First-principles data

formula; space group; case; method; calculated VBM–CBM gap [eV]
(10-10)-oriented Sc6PtSe2 surface; P-62m; 19.4 Å film; r²SCAN+SOC; 0.00
Ca2Ga3Al; -; film with its surfaces parallel to the (010) planes, about 9 Å thick (on the ordered crystal's own axes), with Ge for the outermost Al; r2SCAN meta-GGA; 0.00